Within r²SCAN with spin–orbit coupling, conduction-band electrons in BaTa2O3(AsO4)2 [No. 166] is found to have a maximum S²σ/τ at 600 K for abs(S) ≥ 100 μV/K of 10 ×10¹⁰ W/(m K² s). Holes in antiperovskite Sc3AlC [Pm-3m] was studied in r²SCAN with spin–orbit coupling (remark: The undoped crystal's own electrons and holes change the coefficient by 10 μV/K or more up to 10²⁰ per cm³ at 300 K, up to 10²¹ at 600 K and up to 10²¹ at 900 K, and the second set's often at heavier doping and lower temperature too. Those values, of which some even have their sign reversed, hang on the overlap, and on giving electrons and holes the same relaxation time. r2SCAN can close a real gap. HSE06 gives these bands no gap), where its maximum power factor per unit relaxation time (PF/τ) at room temperature equals 5.6 ×10¹⁰ W/(m K² s), its maximum power factor per unit relaxation time (PF/τ) at 600 K equals 16 ×10¹⁰ W/(m K² s) and its maximum power factor per unit relaxation time (PF/τ) at 900 K equals 19 ×10¹⁰ W/(m K² s). Electrons in Nb12WO33 [C2] was studied in r²SCAN with spin–orbit coupling, where its maximum power factor per unit relaxation time (PF/τ) at room temperature equals 4.7 ×10¹⁰ W/(m K² s), its maximum power factor per unit relaxation time (PF/τ) at 600 K equals 7.5 ×10¹⁰ W/(m K² s) and its maximum power factor per unit relaxation time (PF/τ) at 900 K equals 11 ×10¹⁰ W/(m K² s). Electrons in FeAs2 [Pnnm] was studied in HSE06 with spin–orbit coupling, where its maximum power factor per unit relaxation time (PF/τ) at room temperature equals 12 ×10¹⁰ W/(m K² s), its maximum power factor per unit relaxation time (PF/τ) at 600 K equals 36 ×10¹⁰ W/(m K² s) and its maximum power factor per unit relaxation time (PF/τ) at 900 K equals 66 ×10¹⁰ W/(m K² s). Holes in SrCa2BN3 [P4/mmm] was studied in HSE06 with spin–orbit coupling, where its maximum power factor per unit relaxation time (PF/τ) at room temperature equals 10 ×10¹⁰ W/(m K² s), its maximum power factor per unit relaxation time (PF/τ) at 600 K equals 25 ×10¹⁰ W/(m K² s) and its maximum power factor per unit relaxation time (PF/τ) at 900 K equals 38 ×10¹⁰ W/(m K² s). Conduction-band electrons in ZnMoN2 [No. 194] was studied in HSE06 with spin–orbit coupling, where its maximum power factor per unit relaxation time (PF/τ) at room temperature equals 18 ×10¹⁰ W/(m K² s), its maximum power factor per unit relaxation time (PF/τ) at 600 K equals 49 ×10¹⁰ W/(m K² s) and its maximum power factor per unit relaxation time (PF/τ) at 900 K equals 94 ×10¹⁰ W/(m K² s). Positive charge carriers (holes) in Ag6SbAsS6 [No. 146] was studied in r²SCAN with spin–orbit coupling, where its maximum power factor per unit relaxation time (PF/τ) at room temperature equals 3.4 ×10¹⁰ W/(m K² s), its maximum power factor per unit relaxation time (PF/τ) at 600 K equals 9.1 ×10¹⁰ W/(m K² s) and its maximum power factor per unit relaxation time (PF/τ) at 900 K equals 16 ×10¹⁰ W/(m K² s). Positive charge carriers (holes) in GaOF [No. 92] was studied in r²SCAN with spin–orbit coupling, where its maximum power factor per unit relaxation time (PF/τ) at room temperature equals 8.4 ×10¹⁰ W/(m K² s), its maximum power factor per unit relaxation time (PF/τ) at 600 K equals 18 ×10¹⁰ W/(m K² s) and its maximum power factor per unit relaxation time (PF/τ) at 900 K equals 20 ×10¹⁰ W/(m K² s). Holes in Ca2NbO3N [Cmc21] was studied in HSE06 with spin–orbit coupling, where its maximum power factor per unit relaxation time (PF/τ) at room temperature equals 21 ×10¹⁰ W/(m K² s), its maximum power factor per unit relaxation time (PF/τ) at 600 K equals 32 ×10¹⁰ W/(m K² s) and its maximum power factor per unit relaxation time (PF/τ) at 900 K equals 34 ×10¹⁰ W/(m K² s). Positive charge carriers (holes) in Ba2YO3F [No. 129] was studied in r²SCAN with spin–orbit coupling, where its maximum power factor per unit relaxation time (PF/τ) at room temperature equals 13 ×10¹⁰ W/(m K² s), its maximum power factor per unit relaxation time (PF/τ) at 600 K equals 33 ×10¹⁰ W/(m K² s) and its maximum power factor per unit relaxation time (PF/τ) at 900 K equals 41 ×10¹⁰ W/(m K² s). Within HSE06 with spin–orbit coupling, positive charge carriers (holes) in LiTaO2 [No. 194] is found to have a maximum S²σ/τ at 600 K for abs(S) ≥ 100 μV/K of 10 ×10¹⁰ W/(m K² s). Conduction-band electrons in GaGeSe [No. 166] was studied in r²SCAN with spin–orbit coupling (remark: The undoped crystal's own electrons and holes change the coefficient by 10 μV/K or more up to 10¹⁸ per cm³ at 900 K, and the second set's often at heavier doping and lower temperature too. Those values hang on the gap, and on giving electrons and holes the same relaxation time. r2SCAN usually makes a gap too narrow. HSE06 gives these bands a gap of 0.98 eV), where its maximum power factor per unit relaxation time (PF/τ) at room temperature equals 11 ×10¹⁰ W/(m K² s), its maximum power factor per unit relaxation time (PF/τ) at 600 K equals 30 ×10¹⁰ W/(m K² s) and its maximum power factor per unit relaxation time (PF/τ) at 900 K equals 50 ×10¹⁰ W/(m K² s). Conduction-band electrons in Ge3As2P [No. 12] was studied in HSE06 with spin–orbit coupling, where its maximum power factor per unit relaxation time (PF/τ) at room temperature equals 17 ×10¹⁰ W/(m K² s), its maximum power factor per unit relaxation time (PF/τ) at 600 K equals 54 ×10¹⁰ W/(m K² s) and its maximum power factor per unit relaxation time (PF/τ) at 900 K equals 98 ×10¹⁰ W/(m K² s). Within HSE06 with spin–orbit coupling, conduction-band electrons in Ba3TeS2 [No. 164] is found to have a maximum power factor per unit relaxation time (PF/τ) at room temperature of 10 ×10¹⁰ W/(m K² s), a maximum power factor per unit relaxation time (PF/τ) at 600 K of 29 ×10¹⁰ W/(m K² s) and a maximum power factor per unit relaxation time (PF/τ) at 900 K of 50 ×10¹⁰ W/(m K² s). Positive charge carriers (holes) in BaSrGeO4 [No. 19] was studied in r²SCAN with spin–orbit coupling (remark: The holes are so heavy that they may hop rather than move in bands, which the calculation assumes), where its maximum power factor per unit relaxation time (PF/τ) at room temperature equals 11 ×10¹⁰ W/(m K² s), its maximum power factor per unit relaxation time (PF/τ) at 600 K equals 17 ×10¹⁰ W/(m K² s) and its maximum power factor per unit relaxation time (PF/τ) at 900 K equals 19 ×10¹⁰ W/(m K² s). Within DFT-HSE06, positive charge carriers (holes) in MgAgAs-type ErPdSb is found to have a maximum power factor per unit relaxation time (PF/τ) at room temperature of 7.9 ×10¹⁰ W/(m K² s), a maximum power factor per unit relaxation time (PF/τ) at 600 K of 21 ×10¹⁰ W/(m K² s) and a maximum power factor per unit relaxation time (PF/τ) at 900 K of 36 ×10¹⁰ W/(m K² s). Within r²SCAN with spin–orbit coupling, conduction-band electrons in Ga2Al2As2O9 [No. 55] is found to have a maximum power factor per unit relaxation time (PF/τ) at room temperature of 4.1 ×10¹⁰ W/(m K² s), a maximum power factor per unit relaxation time (PF/τ) at 600 K of 11 ×10¹⁰ W/(m K² s) and a maximum power factor per unit relaxation time (PF/τ) at 900 K of 19 ×10¹⁰ W/(m K² s). Positive charge carriers (holes) in YNb3S6 [No. 193] was studied in HSE06 with spin–orbit coupling, where its maximum power factor per unit relaxation time (PF/τ) at room temperature equals 5.2 ×10¹⁰ W/(m K² s), its maximum power factor per unit relaxation time (PF/τ) at 600 K equals 17 ×10¹⁰ W/(m K² s) and its maximum power factor per unit relaxation time (PF/τ) at 900 K equals 33 ×10¹⁰ W/(m K² s). Within r²SCAN with spin–orbit coupling, positive charge carriers (holes) in InPSeS3 [No. 1] is found to have a maximum power factor per unit relaxation time (PF/τ) at room temperature of 9.3 ×10¹⁰ W/(m K² s), a maximum power factor per unit relaxation time (PF/τ) at 600 K of 22 ×10¹⁰ W/(m K² s) and a maximum power factor per unit relaxation time (PF/τ) at 900 K of 31 ×10¹⁰ W/(m K² s). Holes in ZnSnSbAs [Cc] was studied in r²SCAN with spin–orbit coupling (remark: The undoped crystal's own electrons and holes change the coefficient by 10 μV/K or more up to 10¹⁸ per cm³ at 300 K, up to 10¹⁹ at 600 K and up to 10¹⁹ at 900 K, and the second set's often at heavier doping and lower temperature too. Those values, of which some even have their sign reversed, hang on the gap, and on giving electrons and holes the same relaxation time. r2SCAN usually makes a gap too narrow. HSE06 gives these bands a gap of 0.45 eV), where its maximum S²σ/τ at room temperature for abs(S) ≥ 100 μV/K equals 3.6 ×10¹⁰ W/(m K² s), its maximum S²σ/τ at 600 K for abs(S) ≥ 100 μV/K equals 16 ×10¹⁰ W/(m K² s) and its maximum S²σ/τ at 900 K for abs(S) ≥ 100 μV/K equals 38 ×10¹⁰ W/(m K² s). Conduction-band electrons in Hf7ZrO16 [No. 2] was studied in r²SCAN with spin–orbit coupling, where its maximum power factor per unit relaxation time (PF/τ) at room temperature equals 7.1 ×10¹⁰ W/(m K² s), its maximum power factor per unit relaxation time (PF/τ) at 600 K equals 13 ×10¹⁰ W/(m K² s) and its maximum power factor per unit relaxation time (PF/τ) at 900 K equals 15 ×10¹⁰ W/(m K² s). Within r²SCAN with spin–orbit coupling, positive charge carriers (holes) in ZnGaSnSb3 [No. 44] (remark: The undoped crystal's own electrons and holes change the coefficient by 10 μV/K or more up to 10¹⁹ per cm³ at 300 K, up to 10²⁰ at 600 K and up to 10²⁰ at 900 K, and the second set's often at heavier doping and lower temperature too. Those values, of which some even have their sign reversed, hang on the gap, and on giving electrons and holes the same relaxation time. r2SCAN can close a real gap) is found to have a maximum power factor per unit relaxation time (PF/τ) at room temperature of 4.1 ×10¹⁰ W/(m K² s), a maximum power factor per unit relaxation time (PF/τ) at 600 K of 15 ×10¹⁰ W/(m K² s) and a maximum power factor per unit relaxation time (PF/τ) at 900 K of 30 ×10¹⁰ W/(m K² s). Conduction-band electrons in digallium pentatelluride (Ga2Te5) [No. 87] was studied in HSE06 with spin–orbit coupling, where its maximum power factor per unit relaxation time (PF/τ) at room temperature equals 18 ×10¹⁰ W/(m K² s), its maximum power factor per unit relaxation time (PF/τ) at 600 K equals 50 ×10¹⁰ W/(m K² s) and its maximum power factor per unit relaxation time (PF/τ) at 900 K equals 78 ×10¹⁰ W/(m K² s). Conduction-band electrons in A-type dysprosium oxide was studied in DFT-HSE06, where its maximum power factor per unit relaxation time (PF/τ) at room temperature equals 12 ×10¹⁰ W/(m K² s), its maximum power factor per unit relaxation time (PF/τ) at 600 K equals 40 ×10¹⁰ W/(m K² s) and its maximum power factor per unit relaxation time (PF/τ) at 900 K equals 69 ×10¹⁰ W/(m K² s).